First-principles data

r²SCAN+D3(BJ) predicts that a 2D sheet of NbS2H (double layer, interlayer rotation 180°, S at the Nb top site) has an interlayer binding energy E_b of the two sheets of 0.399 J m⁻². DFT-HSE06 gives orthorhombic rhodium germanide a calculated bandgap energy of 0.00 eV. Measurements on it find a band gap of 0 eV (B31 (MnP type), a metal, no gap). vdW-DF-cx gives NbTaAl (P63/mmc, no. 194) a density of electronic states g(E) within roughly 0.4 eV on either side of the Fermi level of 0.723 states/eV per atom. GAM predicts that VCoSiGe (Pmm2) (1 + 1 superlattice) has a density of electronic states g(E) within roughly 0.4 eV on either side of the Fermi level of 0.764 states/eV per atom.